First-principles data

Compound	Symmetry	System	Functional	Remark	Result	experimental value
Nb2W2Mo	Fmm2	(110) surface, 5.2 Å film	AM05	-	electronic DOS in a window of about ±0.2 eV centered on the Fermi energy 1.138 states/eV per atom	-
K2LiSb	Cmcm	-	DD-r²SCANH	-	calculated widest gap in the density of states around E$_{F}$ 1.976 eV; calculated occupied-unoccupied gap 1.976 eV	-
Co$_{6}$NiTi	Fm$\bar{3}$m	-	DFT (r2SCAN)	doubtful	electronic DOS in a window of about ±0.4 eV centered on the Fermi energy 0.870 states/eV per atom; spin polarization P close to the Fermi level -71.85 %; maximum atom-resolved spin moment 1.644 μ_B; E$_{mix}$ (ref. TiCo$_{3}$ and NiCo$_{3}$, both Pm$\bar{3}$m) 60.03 meV atom⁻¹	-
CaCrMoO6	Cm, no. 8	-	PET-OMat-S (machine-learned potential)	-	Hill shear modulus 21.57 GPa; Hill Young's modulus E$_{H}$ 54.21 GPa; highest phonon frequency at q = 0 for the cell used in the calculation 909.9 1/cm; ν$_{VRH}$ 0.257; speed of sound (longitudinal, polycrystalline) 4.434 km s⁻¹; aggregate shear-wave velocity V$_{S}$ 2.536 km s⁻¹	-
AlAs$_{4}$GaSr$_{3}$	C2	-	DFT-PBEsol	-	orientationally averaged effective hole mass (harmonic average) 0.230 m_0; E$_{mix}$ (ref. Sr$_{3}$Ga$_{2}$As$_{4}$ and Sr$_{3}$Al$_{2}$As$_{4}$, both C2/c) 0.455 meV atom⁻¹	-
zinc-blende GaN	F-43m	-	hybrid DFT (HSE06)	-	calculated widest gap in the density of states around E$_{F}$ 3.033 eV; calculated occupied-unoccupied gap 3.033 eV	band gap 3.23 eV (zincblende, 298 K)
AgIn$_{3}$Rh$_{2}$Y$_{3}$	P31m	-	DFT (r2SCAN)	-	lattice parameter a 7.670 angstrom; cell parameter along the c axis 3.841 angstrom	-
CdHgSSe (11$\bar{2}$0) surface	P3m1	film 4.2 angstroms in thickness	DFT-PBEsol	-	electron affinity χ 3.94 eV	-